Simulation summary

Within rev-vdW-DF2, W(CH3C(CH2)(CH3)N)((CH3)3CN) adsorbed on W(110) (remark: a ligand is bound by another atom than usual) is found to have a W–N bond length in the adsorbate of 2.05 Å, a d_max(C-N) within the adsorbate of 1.51 Å, a W–C bond length in the adsorbate of 2.49 Å and a d_max(W-H) within the adsorbate of 2.13 Å.